Compound	Symmetry	System	Method	Remark	Result
IrLaSn3	-	thin (100)-oriented layer, ~10 Å thick, indexed on the ordered crystal's axes, outermost Sn replaced by Ge	DFT-PBEsol	-	mean distance to the nearest neighbour 2.661 Å; height between the outermost atoms 7.265 Å; distance from a replaced site to the nearest atom of the rest of the film 2.366 Å
AgHfNb	-	thin (100)-oriented layer, thickness ~8 Å, Au replacing the outermost Ag atoms	DFT-PBEsol	-	mean distance to the nearest neighbour 2.768 Å; height between the outermost atoms 6.712 Å; distance from a replaced site to the nearest atom of the rest of the film 2.757 Å
Ba3Ca	No. 187	(11-20) slab, slab thickness = 8.4 Å	DFT-r2SCAN	-	mean distance to the nearest neighbour 4.194 Å; distance between the film's outermost nuclei 7.379 Å; shortest distance between two atoms 3.970 Å
VFe2Pt3	P4/mmm	(101) surface, 10.5 Å film	DFT-r2SCAN	doubtful	mean distance to the nearest neighbour 2.585 Å; distance between the film's outermost nuclei 10.28 Å; shortest distance between two atoms 2.414 Å